Computed values

- NiKF6 (space group R-3m): r²SCAN+U mean atomic volume 13.8 Å³ per atom